Simulation summary

bare Cu(111) surface, Si atom (bonded to O and 3 C) of intact adsorbed SiMe3(OH), surface concentration Γ = 1.14 nm⁻²
functional: PBEsol ΔSCF on r2SCAN+rVV10 geometries
remark: its lab check passed, but had no case like this; the hole is probably overscreened in this small cell
core-level Si 2p3/2 binding energy (from the Fermi level, calibrated to one measured line): 101.19 eV